First-principles data

With HISS, we obtain for the (001) surface plane of SrPtIn [P2₁3, no. 198] (3.5 Å film) a calculated bandgap of 0.00 eV.

Calculations on Lu₂S₂Te [Immm, no. 71] with B3LYP yield a calculated bandgap of 2.86 eV.

With TASK, we obtain for MgLi₂SiSeS₃ [Cm, no. 8] a calculated bandgap of 4.36 eV.

Calculations on a (11-20) surface slab of Y₄PdCu₂Zn (about 7 Å thick ({110} on the underlying cubic axes), with Ag for the outermost Cu) with PBEsol yield a calculated bandgap of 0.00 eV.

Calculations on the (100) surface of MgPtIn [I4mm] (12.1 Å film) with HSE06 yield a calculated bandgap of 0.00 eV.

With r2SCAN, we obtain for the (110) surface plane of Cr₈Ru [I4/mmm, no. 139] (6.0 Å film) (remark: doubtful) a calculated bandgap of 0.00 eV.

With LDA, we obtain for the (100) surface of Rh4Zn3Sb [I4/mmm] (6.5 Å film) a calculated bandgap of 0.00 eV.

As measured, bulk ZnAs2 (P21/c) has a band gap of 0.92 eV. With HSE06, we obtain for the (001) surface of ZnAs2 [P43212] (9.7 Å film) a calculated bandgap of 1.77 eV.